When Na2YbMoO4(PO4) (Ibca, No. 73) is calculated with r2SCAN, the quadrupole coupling size (Mo) is 2.38 MHz, the highest NQR line (Mo) is 0.650 MHz, the field gradient Vzz (P) is 1.40 ×10²¹ V/m² and the field gradient's asymmetry (P) is 0.20.